Task: estimate the rVV10 result for trigonal Pt2ZrS2Se4 (P3m1).
Answer: B0 46 GPa

Task: estimate the HISS result for orthorhombic barium metavanadate (Pbam) (on the lattice of BaNb2O6).
Answer: calculated minimum direct band gap 3.719 eV

Task: estimate the PBEsol result for α-Ga2O3 (R-3c) (+3% uniaxial strain along [1-100]).
Answer: calculated band gap 2.53 eV
Experiment gives unstrained Ga2O3 (α, corundum, R-3c) a band gap of 5.1 eV.

Task: estimate the r2SCAN result for trigonal B2Al4Sb5As (P3m1).
Answer: softest optical mode frequency at q = 0 (negative if unstable) 37.99 1/cm